Computed values

Task: estimate the r2SCAN result for the calcium lanthanum cobalt nitride CaLaCo2N2 (space group P-4m2).
Answer: atomic volume 15.6 Å³ per atom

Task: estimate the r2SCAN result for ScTh2N3Se (space group R3m).
Answer: atomic volume 17.9 Å³ per atom

Q: What does r2SCAN give for the molybdenum silicide Mo9Si (space group P-4m2)?
A: The atomic volume is 15.4 Å³ per atom.

Task: estimate the r2SCAN result for the potassium barium gallium germanide K2Ba2GaGe2 (space group Cmcm).
Answer: atomic volume 38.5 Å³ per atom